PBEsol predicts that Nb2CSi [R-3m] (remark: doubtful: it includes the strain energy of another functional's geometry) has an E_f of -0.48 eV atom⁻¹. PBE+D3(BJ) gives PtSe₂ [P6₃/mmc] an E_f of 0.02 eV atom⁻¹. LAK predicts that MgSn2O5 [Cmcm] (remark: doubtful: it includes the strain energy of another functional's geometry) has an E_f of -2.23 eV atom⁻¹. LDA predicts that GaSn [P6₃/mmc] (remark: doubtful: it includes the strain energy of another functional's geometry) has an E_f of 0.07 eV atom⁻¹. vdW-DF-cx predicts that HfZrN2 [C2/m] has an E_f of -2.15 eV atom⁻¹. PBE gives AgNaO [P4/nmm] an E_f of -0.57 eV atom⁻¹. PBE+D3(BJ) predicts that BiScSeTe2 [R3m] has an E_f of -0.82 eV atom⁻¹. LDA predicts that ZrTiGe₂Si₂ [F222] (remark: doubtful: it includes the strain energy of another functional's geometry) has an E_f of -0.59 eV atom⁻¹. r²SCAN gives SnCSi₂O₈ [C2] an E_f of -2.06 eV atom⁻¹. r²SCAN gives Ti₃Hf₂Nb₃Si₈ [Pmm2] (remark: doubtful: it includes the strain energy of another functional's geometry) an E_f of -0.42 eV atom⁻¹. r²SCAN gives Cd₄ZnO₅ [I4/mmm] (remark: doubtful: it includes the strain energy of another functional's geometry) an E_f of -1.27 eV atom⁻¹. RPBE predicts that Ag3CuIn8 [C222] has an E_f of -0.02 eV atom⁻¹.